| Compound | System | Theory | Remark | Result |
|---|---|---|---|---|
| CH3C(N)NC(CH2)CH2 adsorbed on Cu(111) | - | rev-vdW-DF2 | - | smallest bond length between C of the adsorbate and Cu of the surface 2.08 angstrom; smallest bond length between N of the adsorbate and Cu of the surface 1.92 angstrom; maximum C–C bond distance in the adsorbate 1.50 angstrom; length of the longest C-N bond within the adsorbed species 1.37 angstrom |
| InGaZnO4 (amorphous, low density, 4.75 g/cm³) | Ga atom (neighbours O at 1.80, 1.81, 1.84 and 1.88 Å; nearest metal In at 2.99 Å; 2.21 Å from the defect) at an O vacancy (charge +2; the missing O was bonded to 3 In and 1 Ga; nearest metals In at 2.0 Å, Ga at 2.2 Å, In at 2.4 Å, In at 2.8 Å and Zn at 3.5 Å) | r²SCAN ΔSCF | not checked against measurements; a learned potential made the glass; without the cell's charged background, about 0.2 eV higher per unit of positive charge | gallium 2p core-level binding energy minus its mean value in the film without defects -0.50 eV |